Computed values

Formula; Space group; Case; lab value; Method; Theoretical band gap [eV]
In3SbS3; Cm; -; -; AM05; 0.0
Na2HgF5; P4/mmm; -; -; DFT-r2SCAN; 0.0
AlGaInP3; #156; -; -; DFT (LDA); 1.0
LiNaRb2Br4; #99; -; -; rSCAN; 4.0
AgRb3Br2; #139; fixed Cs3AgBr2 cell; -; MS0; 2.1
MgCaBa; #107; +1% isotropic strain within the (110) plane; -; DFT-PBEsol; 0.0
Ni2FeTe4; #12; under 7.5 GPa pressure; -; DFT-PBEsol; 0.0
SnRu; #198; -; -; DFT-HSE06; 0.4
BaGe2 (barium digermanide); #166; -; BaGe2 (orthorhombic, Pnma): band gap = 1.0 eV; DFT-HSE06; 0.0
Hf3GeO8; #47; -; -; GW (G₀W₀@r2SCAN); 3.5
IrPtAl4; C2/m; -; -; HISS; 0.0
SnIn2CdN4; #121; -; -; DFT (LDA); 0.0
B3 beryllium sulfide; -; -; band gap = 5.5 eV; CAM-B3LYP; 7.1
Zn3CdSe2Te2; #6; -1.2% isotropic strain within the (010) plane; -; DFT-r2SCAN; 1.1
KBiW2O8 (potassium bismuth tungstate); #82; fixed AgBiW2O8 cell; -; DFT-PBEsol; 2.9
Sc3LuO6; #148; -; -; DFT-HSE06; 5.9